Simulation summary

MgGeTeO6 (P312) | r2SCAN+D3(BJ) (remark: doubtful: it includes the strain energy of another functional's geometry) | formation enthalpy -1.89 eV atom⁻¹